Q: What does HSE12 give for the Fe_Pb defect (site 2 of 2) in rhombohedral PtNiPb2O6 in R3, rhombohedral (1 of 6 replaced) (remark: not the ground state; doubtful: the cell isn't fully relaxed)?
A: The density of states within about 0.4 eV of the Fermi level is 0.012 states/eV per atom, the net spin moment of the cell is 10 μB and the largest spin moment on one atom is 4.207 μB.

Task: estimate the DFT-r2SCAN result for the neutral V_Cu defect (site 5 of 7) in orthorhombic Cu14ZnSn in Amm2, orthorhombic (48-atom host supercell).
Answer: density of states within about 0.4 eV of the Fermi level 0.297 states/eV per atom